DFT results

B2GP-PLYP-D3(BJ)//ωB97X-D3(BJ) run on the gas-phase dissociative ionization e⁻ + CMe4 → tBu⁺ + CH3 + 2 e⁻, parent molecule: neopentane (remark: this method's mean absolute error is over its lab check's limit) finished: thermochemical threshold energy at 0 K = 10.27 eV
ωB97M-V//ωB97X-D3(BJ) run on the gas-phase dissociative ionization e⁻ + SF4 → SF3 + F⁺ + 2 e⁻ (remark: not checked against measurements) finished: thermochemical threshold energy at 0 K = 21.49 eV